PBEsol gives Zr diffusion along the Σ5(310)[001] STGB in fcc Cu (remark: the same calculation in r2SCAN missed its lab check) a Zr–V pair migration energy along [001] (Cu sites) of 1.79 eV, a Zr–V pair migration energy along [1-30] (Cu sites) of 2.13 eV and a barrier to zirconium migration by an interstitial or interstitialcy mechanism along [1-30] of 2.09 eV.